With r2SCAN+rVV10, we obtain for HF on a-SiO2 with 4.1 F per nm² (coverage 0.69 per nm², intact) (remark: one small patch, and a learned potential made the glass; the surface is metastable, as it has a lower form) a shortest hydrogen bond (F-H···O, from the adsorbate's H to the acceptor) of 1.72 Å and a largest change in F-H bond length on adsorption of 0.018 Å.